Ge3Si13 (space group P1), rhodium incorporated on the germanium sublattice (RhGe) | r²SCAN, against HSE06's band edges | E_C − E_D 0.51 eV | acceptor level position above E_v 0.88 eV | energy separation between the deepest defect level and the nearest band edge 0.51 eV
BaGe4O9 (space group P321), nickel incorporated on the germanium sublattice (NiGe) | r²SCAN, against HSE06's band edges | E_C − E_D 4.67 eV | acceptor level position above E_v 3.34 eV
BaMo3O10 (space group P21/c), Ta on Mo's site | r²SCAN, against HSE06's band edges | E_C − E_D 2.17 eV | acceptor level position above E_v 1.59 eV | energy separation between the deepest defect level and the nearest band edge 1.59 eV
MgZn2Te3 (space group Cc), sodium in an interstitial position (Na_i) | r²SCAN+rVV10, against HSE06's band edges | E_C − E_D 0.34 eV | acceptor level position above E_v 2.25 eV | energy separation between the deepest defect level and the nearest band edge 0.34 eV
Rh2O3(II)-type Al2O3, manganese incorporated on the aluminum sublattice (MnAl) | r²SCAN, against HSE06's band edges | E_C − E_D 4.50 eV | acceptor level position above E_v 4.10 eV | energy separation between the deepest defect level and the nearest band edge 3.39 eV
HgCdTeS (space group R3m), copper in an interstitial position (Cu_i) | a hydrogen-like model (on r²SCAN+rVV10's band mass) (remark: a hydrogen-like estimate) | E_C − E_D 0.01 eV | energy separation between the deepest defect level and the nearest band edge 0.01 eV
Mg3CdS4 (space group P-43m), tantalum incorporated on the magnesium sublattice (TaMg) | r²SCAN, against HSE06's band edges | E_C − E_D 0.19 eV | acceptor level position above E_v 3.77 eV | energy separation between the deepest defect level and the nearest band edge 1.86 eV
Al2SnO4 (space group Ama2), cobalt in an interstitial position (Co_i) | r²SCAN, against HSE06's band edges | E_C − E_D 1.38 eV | acceptor level position above E_v 3.82 eV | energy separation between the deepest defect level and the nearest band edge 1.59 eV
Bi2GeS4 (space group R-3m), interstitial Mg | a hydrogen-like model (on r²SCAN+rVV10's band mass) (remark: a hydrogen-like estimate) | E_C − E_D 0.00 eV | energy separation between the deepest defect level and the nearest band edge 0.00 eV
BaTi6O13 (space group P-1), bismuth incorporated on the titanium sublattice (BiTi) | r²SCAN, against HSE06's band edges | E_C − E_D 2.05 eV | acceptor level position above E_v 2.25 eV | energy separation between the deepest defect level and the nearest band edge 2.05 eV
HgCd3S4 (space group P-43m), Ge on S's site | r²SCAN+rVV10, against HSE06's band edges | E_C − E_D 0.57 eV | acceptor level position above E_v 1.38 eV | energy separation between the deepest defect level and the nearest band edge 0.74 eV | defect emission peak energy 0.00 eV | classical capture barrier 0.01 eV
ZrTiO4 (space group P21212), copper in an interstitial position (Cu_i) | r²SCAN, against HSE06's band edges | E_C − E_D 0.44 eV | energy separation between the deepest defect level and the nearest band edge 1.93 eV